Calculated properties

With DFT-HSE06, we obtain for a Sc3SbO7(001) slab (space group C222_1, No. 20) (top layer 2 O, then ScSb, from the bulk band edges) an ionization energy of 7.38 eV.

Calculations on the (010) surface of CaAlO(BO3) (space group Ccc2) (ending in O over Ca, from the bulk band edges) with DFT-HSE06 yield an ionization energy of 7.43 eV.

With DFT-HSE06, we obtain for the (100) surface of SrB4O7 (space group Pmn21) (ending in half a plane of SrO over B, from the bulk band edges) an ionization energy of 6.16 eV.

With DFT-r2SCAN, we obtain for a Ca3CoIrO6(01-12) slab (space group R-3c, No. 167) (top layer O, then Ca, from the bulk band edges) an ionization energy of 4.62 eV.

Calculations on a β-sodium metaaluminate(010) slab (top layer O, then NaAl, from the bulk band edges) with DFT-HSE06 yield an ionization energy of 7.39 eV.

With DFT-HSE06, we obtain for a Ga4As3P(100) slab (space group P-43m, No. 215) (top layer half a plane of Ga, then AsP, from the bulk band edges) an ionization energy of 5.03 eV.

With r2SCAN+U, we obtain for a ferrous dititanate(100) slab (space group Cmcm, No. 63) (top layer half a plane of FeTi2O5, then FeTi2O5, from the bulk band edges) an ionization energy of 5.14 eV.

With r2SCAN+rVV10, we obtain for a Ge5Te4Se(11-1) slab (space group C2/m, No. 12) (top layer half a plane of Ge, then Te, Ge and Se, from the bulk band edges) an ionization energy of 4.29 eV.

With r2SCAN+rVV10, we obtain for the (001) surface of Ba3GeO (space group Pnma) (ending in 2 Ba over Ba, from the bulk band edges) an ionization energy of 1.89 eV.

Calculations on the (101) surface of Mg2Cd2TeSe3 (space group C2) (ending in Mg over Cd2TeSe3, from the bulk band edges) with r2SCAN+rVV10 yield an ionization energy of 6.14 eV.

With DFT-r2SCAN, we obtain for a KSrNb2O6F(001) slab (space group Immm, No. 71) (top layer K, then 2 O, from the bulk band edges) an ionization energy of 4.71 eV.

Calculations on a Ba2BiInSe5(100) slab (space group Cmc2_1, No. 36) (top layer half a plane of Ba2BiInSe5, then Ba2BiInSe5, from the bulk band edges) with r2SCAN+rVV10 yield an ionization energy of 4.88 eV.

Calculations on a (0001)-oriented surface of potassium hexafluoroiridate(IV) (space group P-3m1, No. 164) (top layer K, then 3 F, from the bulk band edges) with DFT-HSE06 yield an ionization energy of 6.68 eV.

With DFT-HSE06, we obtain for a Rb3NaTiO4(10-1) slab (space group P2_1/c, No. 14) (top layer Na, then Rb, from the bulk band edges) an ionization energy of 4.72 eV.

With DFT-HSE06, we obtain for an emplectite BiCuS2(100) slab (top layer S, then S and Bi2Cu2, from the bulk band edges) an ionization energy of 4.44 eV.

Calculations on a Ba2Ta6O15(TeO3)2(20-1) slab (space group C2/m, No. 12) (top layer half a plane of O, then 3 O, from the bulk band edges) with DFT-HSE06 yield an ionization energy of 7.70 eV.

With DFT-HSE06, we obtain for the (100) surface of ZnTa2O6 (space group Imm2) (ending in 2 O over ZnTa2O2, from the bulk band edges) an ionization energy of 8.05 eV.

With r2SCAN+rVV10, we obtain for a CuP10(011) slab (space group P-1, No. 2) (top layer P, then 3 P, from the bulk band edges) an ionization energy of 5.23 eV.

Calculations on an α-zirconium oxyphosphate(10-1) slab (top layer ZrO3, then O, from the bulk band edges) with DFT-HSE06 yield an ionization energy of 8.19 eV.

Calculations on a Ca3AsBr3(100) slab (space group Pm-3m, No. 221) (top layer Ca2AsBr, then CaBr2, from the bulk band edges) with r2SCAN+rVV10 yield an ionization energy of 4.33 eV.

Calculations on a GdCu2O4(110) slab (space group C2/c, No. 15) (top layer half a plane of Cu, then GdO, from the bulk band edges) with DFT-r2SCAN yield an ionization energy of 5.30 eV.

Calculations on the (20-1) surface of CaV2O6 (space group C2/m) (ending in O over V, from the bulk band edges) with DFT-HSE06 yield an ionization energy of 9.72 eV.

With DFT-HSE06, we obtain for a Rb2Ni(H2P2O7)2·2H2O(010) slab (space group P-1, No. 2) (top layer half a plane of O, then H and O, from the bulk band edges) an ionization energy of 8.40 eV.

Calculations on the (001) surface of TlTaS3 (space group Pnma) (ending in S over Tl, from the bulk band edges) with DFT-r2SCAN yield an ionization energy of 5.60 eV.